Sc4SiN3 (P63/mmc) / r2SCAN+rVV10 / shear modulus: 127 GPa / Young's modulus: 304 GPa